First-principles data

Within r2SCAN molecular dynamics, the recoil ejection of Cl from the surface of initially clean Ru(0001) surface with Cl at a coverage of 11.9 × 10¹⁴ cm⁻² (outward normal impulse on an outermost chlorine atom bound to 1 surface ruthenium atom, recoil energy 2.976 eV, one trajectory in a 0.76 nm² simulation cell at 0 K) is found to have an attractive force drawing Cl back to the surface after 14.65 fs of 1.51 eV/Å, an attractive force drawing Cl back to the surface after 28.03 fs of 1.27 eV/Å, an attractive force drawing Cl back to the surface after 47.21 fs of 0.96 eV/Å, an attractive force drawing Cl back to the surface after 71.15 fs of 0.52 eV/Å and an attractive force drawing Cl back to the surface after 97.94 fs of 0.30 eV/Å.